First-principles data

formula & space group & method & result \\
\hline
CaLaFe$_{4}$Pb$_{4}$ & P4/mmm & DFT-r2SCAN & D$_{calc}$ 8.769 g cm⁻³; mean distance to the closest neighbouring atom 2.838 Å; a 4.304 Å; lattice parameter c 12.59 Å; mean Pb-site bond distance (CN = 4) 2.699 Å \\
W$_{3}$MoS$_{6}$Se$_{2}$ & P3m1 & GFN1-xTB (tight binding) & atomic volume 17.5 Å3/atom \\
Cu$_{3}$Pb & Pmmn & PET-OMat-S (machine-learned potential) & atomic volume 16.1 Å3/atom \\
Lu$_{3}$In$_{5}$ & Cmmm & DFT-r2SCAN & formation enthalpy -0.47 eV per atom \\